Calculated properties

- clean GaN(10-10), etch step *GaCl + Cl2(g) → *GaCl-Cl + Cl (on 1 N), where Cl is shared with Ga (Cl2 splitting its Cl-Cl bond; once the site has reacted with 1 Cl2), surface unit cell of 0.99 nm²: r²SCAN+rVV10 (remark: the saddle covers only a later part of the step) r(Ga-Cl) at the TS, bond formed 2.50 Å, Cl-Cl distance at the transition state, a bond that the reaction breaks 3.47 Å, ω_imag at the TS, lower bound on its absolute value 51 cm^-1